r2SCAN+rVV10 predicts that a film of Cr (110) [Im$\bar{3}$m] on MgB$_7$ (010) [Imma] (remark: this method failed a lab check: work of separation) has an interfacial work of separation of 2.66 J m-2.
r2SCAN+rVV10 predicts that a film of InGaZnO$_4$ (11$\bar{2}$0) [R3m] on Li$_3$As (0001) [P6$_3$/mmc] has an interfacial work of separation of 1.57 J m-2, a shortest distance across the interface of 1.76 Å and an interface dipole Δ of 1.45 eV.
r2SCAN+rVV10 predicts that a film of ScF$_3$ (110) [Pm$\bar{3}$m] on InGaP$_2$ (100) [P$\bar{4}$m2] [zincblende (110)] has an interfacial work of separation of 0.99 J m-2, a shortest distance across the interface of 1.98 Å and an interface dipole Δ of 1.44 eV.
r2SCAN+rVV10 predicts that a film of Nb (110) [Im$\bar{3}$m] on Y$_2$GeO$_5$ (20$\bar{1}$) [C2/c] (remark: this method failed a lab check: work of separation) has an interfacial work of separation of 1.92 J m-2.